DFT results

| formula | symmetry | case | functional | remark | result |
|---|---|---|---|---|---|
| low-density a-InGaZnO4 (ρ = 4.75 g/cm³) | - | O atom (bonded to 3 In and 1 Ga; 3.38 Å from the defect) at an O vacancy holding one H (charge +1; as H on metal; the missing O was bonded to 2 In and 1 Zn; nearest metals In at 1.7 Å, In at 2.4 Å, Ga at 3.1 Å, Zn at 3.3 Å and In at 3.6 Å) | DFT (r2SCAN) | not checked against measurements; a learned potential made the glass; without the cell's charged background, about 0.2 eV higher per unit of positive charge; with the core hole its sign may differ | ΔEB(O 1s, initial state) with respect to the pristine-film O average -0.21 eV; change in the atom's initial-state O 1s binding energy on introducing the defect 0.13 eV |
| cubic RuAl | Pm-3m, cubic | unsupported (100) film with a thickness of 0.45 nm, made, 3 atomic layers, symmetric Al termination | DFT (r2SCAN) | magnetic here, unlike the bulk, perhaps spuriously | largest local magnetic moment on any atom 0.14 μ_B; lowest site magnetic moment (largest moment taken as positive) 0.03 μ_B; summed site magnetic moments Σm_i per 3-atom cell 0.20 μ_B |
| aqueous conversion of [CrO2Cl2(H2O)2] (distorted octahedral, singlet) to [CrO2Cl2] (tetrahedral, singlet) | - | water gained or lost referenced to the liquid | LC-ωPBE-D3(BJ)/SMD//B3LYP-D4 with no outer waters | not checked against measurements | standard free energy change ΔG° at 25 °C -21.3 kJ/mol |
| bare (0001) face of ruthenium | - | HfCl4 adsorbed on a full inhibitor layer of diethyl sulfide (bound by Et2S → C2H5S* + C2H5*; 2.5 per nm²), less one molecule per cell,, surface cell area 1.57 nm², p = 10 Pa | transition-state theory on optB88-vdW//r²SCAN+rVV10 | not checked against measurements; with estimated vibrations | log10(equilibrium coverage) of the molecularly adsorbed species at 250 °C, as a fraction of sites and with reactions neglected 0.0 |
| Mo(110) bearing 0.9 terrace F per nm² | - | etch step *MoO2 + *F → MoO2F(g) (the Mo is an adatom, and takes F from the terrace), A = 1.12 nm² per surface cell | rev-vdW-DF2//r²SCAN+rVV10 | not checked against measurements; the open-shell product is less sure | reaction energy with the separated products as the final state 5.17 eV; E_des(product) 4.82 eV; E_des (from the most stable adsorbed form found) 5.31 eV |
| the gas-phase dissociation WO2(OH)(OtBu) → WO2(OH) + OtBu | - | - | B2GP-PLYP-D3(BJ)//ωB97X-D3(BJ) | not checked against measurements | 0 K bond dissociation energy 5.05 eV |
| homonuclear pair of neutral calcium atoms in isolation | - | lowest-energy electronic solution found, classical scattering integral over the repulsive part of the pair potential, energy as ECM | scalar-relativistic PBE0 | not checked against measurements | diffusion cross-section Q⁽¹⁾ at E = 100 eV 3.66 Å²; diffusion cross-section Q⁽¹⁾ at E = 300 eV 2.02 Å²; diffusion cross-section Q⁽¹⁾ at E = 1000 eV 0.960 Å²; diffusion cross-section Q⁽¹⁾ at E = 3000 eV 0.427 Å² |
| aqueous conversion of [Mg(OH)2(H2O)4] (distorted octahedral, singlet) to [Mg(OH)2(H2O)2] (tetrahedral, singlet) | - | water gained or lost referenced to the liquid | PBE0-D3(BJ)/SMD//B3LYP-D4 with no outer waters | not checked against measurements | standard free energy change ΔG° at 25 °C -15.9 kJ/mol |